Computed values

Ti3Sn in Pm-3n was studied in hybrid DFT (HSE06), where its electronic density of states near the Fermi level (within about 0.4 eV) equals 1.173 states/eV per atom.
Within DFT (r2SCAN), copper on the gallium site in BaAu2GaGe in Cmme (1 out of 6) is found to have an electronic density of states near the Fermi level (within about 0.4 eV) of 0.478 states/eV per atom.
Within rev-vdW-DF2, a neutral vacancy on the aluminum sublattice (site 1 of 3) in WAl3 in Pmm2 (32 atoms per supercell) is found to have an electronic density of states near the Fermi level (within about 0.4 eV) of 0.382 states/eV per atom.
ScNbP in Pnma was studied in vdW-DF3-opt1, where its electronic density of states near the Fermi level (within about 0.4 eV) equals 0.508 states/eV per atom.
Within BEEF-vdW, Ca2Ag4ZnGa3 in C222 is found to have an electronic density of states near the Fermi level (within about 0.4 eV) of 0.472 states/eV per atom.
Within r²SCAN+rVV10, Ni substituting for Cu in Rh2CuSi in Fm-3m (1 in 8) is found to have an electronic density of states near the Fermi level (within about 0.4 eV) of 0.444 states/eV per atom, a spin polarization around the Fermi energy of -18.23 %, a net spin magnetisation per cell of 1.843 μ_B and a maximum local spin moment of 0.939 μ_B.
Iron on the platinum site (site 2 of 2) in TiAl3-type VPt3 (1 out of 24) was studied in DFT (r2SCAN), where its electronic density of states near the Fermi level (within about 0.4 eV) equals 0.822 states/eV per atom, its spin polarization around the Fermi energy equals 27.84 %, its net spin magnetisation per cell equals 12.63 μ_B and its maximum local spin moment equals 3.375 μ_B.
Al substituting for Zn (4-fold site) in Sr2Pt4Zn3Ga in C222 (1 in 9) was studied in DFT (r2SCAN), where its electronic density of states near the Fermi level (within about 0.4 eV) equals 0.336 states/eV per atom.
PbCd2Sn2Te5 in Cm was studied in DFT (PBEsol), where its electronic density of states near the Fermi level (within about 0.4 eV) equals 0.211 states/eV per atom.
Within hybrid DFT (HSE06), a neutral Au vacancy in Ca2AuAg in Fm-3m (32-atom cell) is found to have an electronic density of states near the Fermi level (within about 0.4 eV) of 0.562 states/eV per atom.
Hf3NbMn8 in R3m was studied in DFT (PBEsol), where its electronic density of states near the Fermi level (within about 0.4 eV) equals 1.257 states/eV per atom, its spin polarization around the Fermi energy equals 20.22 % and its maximum local spin moment equals 0.851 μ_B.
Within DFT (PBEsol), a neutral C-on-N antisite (site 1 of 2) in Zr4Nb2C3N3 in C2/m (36-atom cell) is found to have an electronic density of states near the Fermi level (within about 0.4 eV) of 0.278 states/eV per atom.
Within r²SCAN+SOC, a neutral Mg vacancy (site 1 of 3) in Mg3ZrIr4 in P4/mmm (32-atom cell) is found to have an electronic density of states near the Fermi level (within about 0.4 eV) of 0.513 states/eV per atom.
Within DFT (PBEsol), Pd5S2 in P-1 is found to have an electronic density of states near the Fermi level (within about 0.4 eV) of 0.600 states/eV per atom.
Within DFT (PBEsol), Sc3ZrO6 in P2_1/m is found to have an electronic density of states near the Fermi level (within about 0.4 eV) of 0.120 states/eV per atom.
Within r²SCAN-L, La2Pd4InSi3 in P-4m2 is found to have an electronic density of states near the Fermi level (within about 0.4 eV) of 0.567 states/eV per atom.
Within DFT (r2SCAN), YHf11In16 in Cmmm is found to have an electronic density of states near the Fermi level (within about 0.4 eV) of 0.599 states/eV per atom.
Within vdW-DF-cx, MgLaPtGe2 in I-4m2 is found to have an electronic density of states near the Fermi level (within about 0.4 eV) of 0.264 states/eV per atom.
Ru7Ni3 in P-6m2 was studied in BLYP, where its electronic density of states near the Fermi level (within about 0.4 eV) equals 1.268 states/eV per atom, its spin polarization around the Fermi energy equals -17.37 % and its maximum local spin moment equals 0.573 μ_B.
Within DFT (PBEsol), Ta3Rh in Pm-3n is found to have an electronic density of states near the Fermi level (within about 0.4 eV) of 0.666 states/eV per atom.
Molybdenum on the vanadium site (site 1 of 3) in V5Al in C2/m (1 out of 20) was studied in DFT (r2SCAN), where its electronic density of states near the Fermi level (within about 0.4 eV) equals 1.010 states/eV per atom.
A neutral vacancy on the zirconium sublattice (site 3 of 4) in ordered Hf0.375Zr0.5Ti0.125N in Cm (48 atoms per supercell) was studied in r²SCAN+SOC, where its electronic density of states near the Fermi level (within about 0.4 eV) equals 0.299 states/eV per atom.
Within r²SCAN+SOC, hafnium on the yttrium site in Ca2YAu3 in C2/m (1 out of 4) is found to have an electronic density of states near the Fermi level (within about 0.4 eV) of 0.520 states/eV per atom.
Within N12, a neutral vacancy on the antimony sublattice in NiSb2 in Pa-3 (24 atoms per supercell) is found to have an electronic density of states near the Fermi level (within about 0.4 eV) of 0.492 states/eV per atom.
Within AM05, Ta2Nb4C3N3 in P-3m1 is found to have an electronic density of states near the Fermi level (within about 0.4 eV) of 0.322 states/eV per atom.
Within DFT (r2SCAN), ZrMoS2Te2 in P3m1 is found to have an electronic density of states near the Fermi level (within about 0.4 eV) of 0.356 states/eV per atom.
Cadmium on the gold site in AuSb2S2 in P-1 (1 out of 6) was studied in DFT-LDA, where its electronic density of states near the Fermi level (within about 0.4 eV) equals 0.264 states/eV per atom.
Within DFT-LDA, Cd substituting for Ag in MgAg2In in Fm-3m (1 in 16) (remark: doubtful) is found to have an electronic density of states near the Fermi level (within about 0.4 eV) of 0.262 states/eV per atom.
Phosphorus on the nitrogen site in YZr4N4 in I4/m (1 out of 16) was studied in HSEsol, where its electronic density of states near the Fermi level (within about 0.4 eV) equals 0.286 states/eV per atom.
N substituting for C in LuB2C2 in P4/mbm (25% N) was studied in DFT (r2SCAN), where its electronic density of states near the Fermi level (within about 0.4 eV) equals 0.166 states/eV per atom.
TiTa6W in Pm-3 was studied in hybrid DFT (HSE06), where its electronic density of states near the Fermi level (within about 0.4 eV) equals 0.637 states/eV per atom.
Within r²SCAN+rVV10+SOC, neutral platinum on the tin site (9-fold site) in BaPtSn3 in I4mm (25 atoms per supercell) is found to have an electronic density of states near the Fermi level (within about 0.4 eV) of 0.364 states/eV per atom.